First-principles data

CoGe2Ir3 (P-6m2, #187) (at 8 GPa) was studied in PBEsol, where its mean density of states in a window of roughly ±0.2 eV centred on EF equals 0.590 states/eV per atom.